{"compound": "orthorhombic germanium dioxide", "space_group": "Pnma", "system": "In substituting for Ge, substitution level 1/8", "method": "DFT-LDA", "total magnetic moment per cell [μB]": 1, "largest local spin magnetic moment μ_spin [μB]": 0.155}
{"compound": "HfZr3Sb2As2", "space_group": "P3m1", "system": "Zn substituting for As (next to 6 Zr), 1 in 8", "method": "DFT-LDA", "DOS within ~0.4 eV of E_F [states/eV per atom]": 0.443}
{"compound": "tetragonal W-Co-Ni compound WCo2Ni", "space_group": "I-4m2", "system": "(100) surface, 5.3 Å thin film", "method": "PBEsol+DMFT", "largest long-lived d-shell local moment in the paramagnetic state [μB]": 1.402, "max. instantaneous d moment [μB]": 1.800, "quasiparticle mass renormalization": 3.333}
{"compound": "trigonal magnesium yttrium copper phosphide MgYCuP2", "space_group": "P3m1", "system": "Ag substituting for Mg, substitution level 1/9", "method": "PET-OMat-S (machine-learned potential)", "energy of substitution [eV]": 1.42}
{"compound": "tetragonal Ti-Au-Zn compound TiAu3Zn2", "space_group": "P4/mmm", "system": "(110) surface, 10.8 Å thin film", "method": "DFT-LDA", "DOS within ~0.2 eV of E_F [states/eV per atom]": 0.665, "largest local spin magnetic moment μ_spin [μB]": 0.811}
{"compound": "Ni2Cu4Al9", "space_group": "P-3m1", "method": "r²SCAN", "lattice parameter a [angstrom]": 4.088, "cell parameter along the c axis [angstrom]": 14.69}
{"compound": "double perovskite Sc2MnNiO6", "method": "r2SCAN0", "remark": "not the ground state", "computed max. energy gap near E_F [eV]": 4.155, "computed electronic gap between occupied and empty levels [eV]": 4.155, "largest local spin magnetic moment μ_spin [μB]": 2.839}
{"compound": "orthorhombic Ta-Nb-W-Ru compound Ta2NbWRu2", "space_group": "Cmmm", "system": "neutral Ta-site vacancy, supercell size: 24 atoms", "method": "GGA-PBEsol", "DOS within ~0.4 eV of E_F [states/eV per atom]": 0.503}
{"compound": "orthorhombic dihafnium nitride", "space_group": "Pnnm", "system": "(001) surface, 4.8 Å thin film", "method": "optB88-vdW", "DOS within ~0.2 eV of E_F [states/eV per atom]": 0.869}
{"compound": "rhombohedral lithium tantalum oxide Li7TaO6", "space_group": "R3", "system": "Na substituting for Li (site 2 of 3), substitution level 1/14", "method": "HSE", "computed max. energy gap near E_F [eV]": 6.085, "computed electronic gap between occupied and empty levels [eV]": 6.085}
{"compound": "orthorhombic ordered Si0.5Ge0.5O2", "space_group": "Cmmm", "system": "(010) surface, 6.1 Å thin film", "method": "HSE06@PBE", "conduction band minimum below the vacuum level [eV]": 4.96}
{"compound": "rhombohedral ordered Ba0.5Sr0.5SeO4", "space_group": "R-3", "system": "N substituting for O (3-fold site), substitution level 1/32", "method": "DFT-LDA", "total magnetic moment per cell [μB]": 1, "largest local spin magnetic moment μ_spin [μB]": 0.539}
{"compound": "hexagonal Hf-Cu-Al compound HfCu2Al", "space_group": "P63/mmc", "system": "(10-10) surface, 3.6 Å thin film", "method": "r²SCAN", "mean nearest-neighbor separation [angstrom]": 2.534, "vertical distance between the film's topmost and bottommost nuclei [angstrom]": 2.881, "minimum distance between any two atoms [angstrom]": 2.499}
{"compound": "tetragonal Ti-Ru-Al compound Ti5Ru4Al", "space_group": "P4/mmm", "system": "(110) surface, 8.7 Å thin film", "method": "r²SCAN", "DOS within ~0.2 eV of E_F [states/eV per atom]": 0.704}
{"compound": "tetragonal Ru-Ir-Cu-Al compound RuIrCuAl", "space_group": "P4mm", "system": "Pd substituting for Cu, substitution level 1/8", "method": "vdW-DF-cx", "DOS within ~0.4 eV of E_F [states/eV per atom]": 0.718}
{"compound": "tetragonal Sr-Sc-Sn compound SrScSn", "space_group": "P4/nmm", "system": "(100) surface, 9.5 Å thin film", "method": "r2SCAN+SOC", "remark": "doubtful: the gap is so narrow that the bands may be crossed or inverted", "computed band gap [eV]": 0.05}
{"compound": "Co3Ni", "space_group": "Pm-3m", "system": "(111) surface, 6.0 Å film", "method": "LDA+SOC", "net spin moment [Bohr magnetons per atom]": 1.39}
{"compound": "tetragonal barium lanthanum oxide BaLaO", "space_group": "P4/nmm", "method": "HSE03", "DOS within ~0.4 eV of E_F [states/eV per atom]": 0.980}
{"compound": "tetragonal Ti-W compound TiW2", "space_group": "I4/mmm", "system": "(001) surface, 4.7 Å thin film", "method": "r2SCAN+SOC", "work function Φ [eV]": 3.71}
{"compound": "monoclinic Ga4N2PAs", "space_group": "Pm", "system": "Mg substituting for Ga (site 1 of 4), substitution level 1/16", "method": "SevenNet-0 (machine-learned potential)", "energy of substitution [eV]": -0.29}
{"compound": "tetragonal molybdenum boride Mo3B2", "space_group": "P4/mbm", "system": "Y substituting for Mo (6-fold site), substitution level 1/18", "method": "GGA-PBEsol", "DOS within ~0.4 eV of E_F [states/eV per atom]": 0.499}
{"compound": "trigonal TiSi3TaC5", "space_group": "P3m1", "system": "neutral Ti-site vacancy, supercell size: 40 atoms", "method": "HSE", "DOS within ~0.4 eV of E_F [states/eV per atom]": 0.151}
{"compound": "triclinic ReSTe", "space_group": "P-1", "system": "sheet, thickness of 2 layers", "method": "HSE06+D3", "conduction band minimum below the vacuum level [eV]": 3.85}
{"compound": "monoclinic CdSbSe2I", "space_group": "C2/m", "system": "neutral Cd antisite on the Sb site, supercell size: 30 atoms", "method": "r2SCAN+rVV10", "computed max. energy gap near E_F [eV]": 1.647, "computed electronic gap between occupied and empty levels [eV]": 0.000}